According to PBE0, Rb₂Cs₂TeSSe₄ [Cm, #8] (remark: doubtful: it includes the strain energy of another functional's geometry) has an enthalpy of mixing ΔH_mix from the Cm end members Rb₄TeSSe₄ and Cs₄TeSSe₄ of 4.202 meV per atom.